DFT results

Q: What does r²SCAN+D3(BJ) give for the neutral fluorine interstitial in ordered InSe$_{0.875}$S$_{0.125}$ (space group P3m1) (48-atom cell) (remark: doubtful: the moment doesn't fit the electron count, so bands are partly filled on this k-mesh)?
A: The net μ$_{spin}$ per cell is 0.556 μ_B and the maximum atom-resolved spin moment is 0.046 μ_B.

Task: estimate the SevenNet-l3i5 (machine-learned potential) result for Sc$_2$SbS (space group R$\bar{3}$m).
Answer: bulk elastic modulus 89 GPa